Calculations on Al3Ga2N3P2 (R3m) with SevenNet-0 (machine-learned potential) (remark: without LO-TO splitting) yield a highest phonon wavenumber at q = 0 (without LO–TO splitting) of 677 1/cm.
With GW (G₀W₀@LDA), we obtain for ScAgO2 (P63/mmc) a computed lowest direct band-gap energy E_dir of 4.074 eV.
Calculations on Zn4HgCdS6 (P3m1) with DFT-PBEsol (remark: without LO-TO splitting) yield a highest phonon wavenumber at q = 0 (without LO–TO splitting) of 335 1/cm.
With DFT-r2SCAN, we obtain for AlGa3P2Sb2 (Amm2) a mean atomic volume of 24.4 Å³/atom.
Calculations on GaLa2SbTe6 (Cm) with r2SCAN+D3(BJ) yield a formation energy of -0.91 eV per atom.
With r2SCAN+D3(BJ), we obtain for Ti3ZrTe8 (R-3m) (uniaxially strained by -1.5% along [1-100]) a near-Fermi-level density of states (DOS, window half-width ≈ 0.4 eV) of 0.390 states/eV per atom, an E_strain of 1.130 meV atom⁻¹ and a uniaxial stress (+ tensile, − compressive) of -0.933 GPa.
Calculations on Pt2PdFe (P4/mmm) (uniaxially strained by +1.5% along [110]) with PET-OMat-S (machine-learned potential) (remark: without LO-TO splitting) yield a highest phonon wavenumber at q = 0 (without LO–TO splitting) of 205 1/cm.
With MACE-MPA-0 (machine-learned potential), we obtain for InCa3O (Pm-3m) a mean atomic volume of 23.7 Å³/atom.